{"compound": "tetragonal C1 Ge2 Si2 Sn1", "space_group": "I-4m2, #119", "system": "+1.6% biaxial strain in the (001) plane", "method": "PBEsol", "perpendicular strain ε⊥ along the (001) normal [%]": -1.794}
{"compound": "Pd3Ni4Ge4Si", "space_group": "I4mm", "system": "+1% biaxial strain in the (001) plane", "method": "r2SCAN", "perpendicular strain ε⊥ along the (001) normal [%]": -0.836}
{"compound": "tetragonal BaTiO3", "space_group": "P4mm", "system": "+1.5% biaxial strain in the (001) plane", "method": "PBE", "perpendicular strain ε⊥ along the (001) normal [%]": -2.356}
{"compound": "tetragonal Nb1 O6 Ru1 Sr2", "space_group": "I4/m, #87", "system": "-0.5% biaxial strain in the (001) plane", "method": "PBE", "perpendicular strain ε⊥ along the (001) normal [%]": 0.354}
{"compound": "tetragonal Cd1 Mn5 Se1", "space_group": "P4/mmm, #123", "system": "-0.8% biaxial strain in the (001) plane", "method": "PBEsol", "perpendicular strain ε⊥ along the (001) normal [%]": 0.871}
{"compound": "tetragonal Cd1 Hg1 O2", "space_group": "P4/mmm, #123", "system": "+2.4% biaxial strain in the (001) plane", "method": "PBE", "perpendicular strain ε⊥ along the (001) normal [%]": -2.970}
{"compound": "Tl3GeF7", "space_group": "P4/mbm", "system": "-0.8% biaxial strain in the (001) plane", "method": "r2SCAN", "perpendicular strain ε⊥ along the (001) normal [%]": 0.852}
{"compound": "CuAu-ordered InGaSb2", "system": "+1% biaxial strain in the (001) plane", "method": "PBEsol", "perpendicular strain ε⊥ along the (001) normal [%]": -1.015}